{"formula": "low-density a-InGaZnO4 (5.53 g/cm³) with interstitial H", "case": "averaged over the O sites of 3 In + 1 Ga type", "xc": "r2SCAN meta-GGA", "remark": "a learned potential made the glass; not checked against measurements", "energy relative to the average O site, charge +1 [eV]": 0.18}